DFT results

Q: What does HSE06 ΔSCF on r2SCAN+rVV10 geometries give for a surface Zn atom (bonded to 3 O, and to Cl of the adsorbate; 1.5 Å below the adsorbate-free surface's top heavy atom) beside intact adsorbed SiH2Cl2 on hydroxylated w-ZnO(0001) with a bridging OH coverage of 5.6 nm⁻² (coverage 0.92 per nm²) (remark: its lab check passed, but had no case like this; the slab has an unscreened polarization field; the slab's own field lowers the top's lines by roughly 0.2 eV against the substrate's; its calibration, in a metal, may not carry over; at best metastable, as a reacted form is lower; a bond of the surface opens)?
A: The BE(Zn 2p3/2) relative to E_vac of the surface prior to adsorption (single-line experimental calibration) is 1024.55 eV.

Q: What does r2SCAN ΔSCF on r2SCAN+rVV10 geometries give for a Zn atom (in C2H5Zn; bonded to C, and to 3 N of the surface) of the adsorbed product of the step N-H* + ZnEt2 → N-ZnEt* + C2H6 on (111) face of TiN with NH filling all positions of the missing next nitrogen layer (coverage 1.08 per nm²) (remark: its lab check passed, but had no case like this; an idealized termination; its calibration, in a metal, may not carry over; the product may have lower forms; the hole is probably overscreened in this small cell)?
A: The Zn 2p3/2 core-level binding energy relative to EF (calibrated against one experimental peak) is 1021.82 eV.

Q: What does HSE06 ΔSCF on r2SCAN+rVV10 geometries give for a Zn atom (in C2H5Zn; bonded to C, and to 3 O of the surface) of the adsorbed product of the step O-H* + ZnEt2 → O-ZnEt* + C2H6 on hydroxylated m-ZrO2(-111) with 2.3 terminal OH, 2.3 bridging OH and 2.3 H2O per nm² (coverage 0.75 per nm²) (remark: its lab check passed, but had no case like this; its calibration, in a metal, may not carry over; the product may have lower forms)?
A: The BE(Zn 2p3/2) relative to E_vac of the surface prior to adsorption (single-line experimental calibration) is 1026.19 eV.

Q: What does HSE06 ΔSCF on r2SCAN+rVV10 geometries give for a Zn atom (bonded to 2 Ge of the surface) of the adsorbed product of the step ZnEt* → Zn* + Et* (earlier: ZnEt2 dissociates at its bond to Et) on Ge(100)-p(2×2) (clean, buckled dimers) (coverage 0.78 per nm²) (remark: its lab check passed, but had no case like this; its calibration, in a metal, may not carry over; the product may have lower forms)?
A: The BE(Zn 2p3/2) relative to E_vac of the surface prior to adsorption (single-line experimental calibration) is 1027.09 eV.

Task: estimate the PBEsol ΔSCF on r2SCAN+rVV10 geometries result for a surface Zn atom (bonded to 4 O; 2.6 Å below the adsorbate-free surface's top heavy atom) beside reacted Zr(NEtMe)4 (turned into C12H33N4Zr (with H from the slab, on Ga and O)) on a-InGaZnO4 with OH coverage of 6.9 nm⁻² (coverage 0.43 per nm²) (remark: its lab check passed, but had no case like this; one small patch, and a learned potential made the glass; the surface is metastable, as it has a lower form; its calibration, in a metal, may not carry over; other products may be lower).
Answer: BE(Zn 2p3/2) relative to E_vac of the surface prior to adsorption (single-line experimental calibration) 1025.99 eV

Task: estimate the HSE06 ΔSCF on r2SCAN+rVV10 geometries result for a Zn atom (in C2H5Zn; bonded to C, and to 3 F of the surface) of reacted ZnEt2 (split into C2H5Zn (on F) and C2H5 (on Al)) on AlN(0001) with 75% F coverage relative to the top-layer Al sites (coverage 1.00 per nm²) (remark: its lab check passed, but had no case like this; the slab has an unscreened polarization field; the slab's own field lowers the top's lines by roughly 0.55 eV against the substrate's; its calibration, in a metal, may not carry over; other products may be lower).
Answer: BE(Zn 2p3/2) relative to E_vac of the surface prior to adsorption (single-line experimental calibration) 1027.95 eV

Q: What does HSE06 ΔSCF on r2SCAN+rVV10 geometries give for a surface Zn atom (bonded to 3 S, and to Cl of the adsorbate; 2.2 Å below the adsorbate-free surface's top heavy atom) beside reacted SiCl4 (split into Cl3Si (on S and Zn) and Cl (on Zn)) on bare zinc-blende ZnS(110) (coverage 0.82 per nm²) (remark: its lab check passed, but had no case like this; its calibration, in a metal, may not carry over; other products may be lower)?
A: The BE(Zn 2p3/2) relative to E_vac of the surface prior to adsorption (single-line experimental calibration) is 1027.66 eV.